[GGA-PBEsol] CaS [P63/mmc]: hole conductivity effective mass (directional harmonic mean) = 0.490 m_0
[r2SCAN meta-GGA] orthorhombic Al4CO4 [Cmc21], under uniaxial strain of +1.5% in the [001] direction, other dimensions fixed (remark: doubtful): hole conductivity effective mass (directional harmonic mean) = 6.926 m_0
[GGA-PBEsol] rhombohedral Ca6MoWO12 [R-3] (remark: doubtful): hole conductivity effective mass (directional harmonic mean) = 3.299 m_0
[r2SCAN+D4] monoclinic H3PO4 [Cm], P = 2 GPa (remark: doubtful): hole conductivity effective mass (directional harmonic mean) = 2.691 m_0
[LDA+U] Li8SnPbO8 [Amm2], on the lattice of Li8SnGeO8: hole conductivity effective mass (directional harmonic mean) = 1.148 m_0
[r2SCAN meta-GGA] Pb5S2SeTe2 [I4mm], at 1 GPa: hole conductivity effective mass (directional harmonic mean) = 0.232 m_0
[r2SCAN+rVV10] monoclinic PbSi4O9 [C2] (remark: doubtful): hole conductivity effective mass (directional harmonic mean) = 2.528 m_0
[r2SCAN meta-GGA] Cs2KYBr6 [Fm-3m], +1.2% biaxial strain in the (001) plane (remark: doubtful): hole conductivity effective mass (directional harmonic mean) = 1.865 m_0
[rev-vdW-DF2] monoclinic CoI3 [C2/m], [010] axis strained uniaxially by -0.8%: hole conductivity effective mass (directional harmonic mean) = 1.384 m_0, energy relative to the unstrained structure = 0.367 meV per atom, uniaxial stress (tension positive) = -0.462 GPa
[rev-vdW-DF2] Sr2TeBr2 [R-3m]: hole conductivity effective mass (directional harmonic mean) = 0.685 m_0, Voigt–Reuss–Hill shear modulus = 9.77 GPa, E_VRH = 24.82 GPa, elastic stiffness constant C11 = 43.43 GPa, elastic stiffness constant C12 = 12.32 GPa
[GGA-PBEsol] Sc2VPO8 [I-4m2]: hole conductivity effective mass (directional harmonic mean) = 4.970 m_0
[GGA-PBEsol] monoclinic Zn4TeSSe2 [Cm]: hole conductivity effective mass (directional harmonic mean) = 0.272 m_0, relative energy taking the Pm atomic ordering with 62% unlike-species pairs as zero = -6.782 meV per atom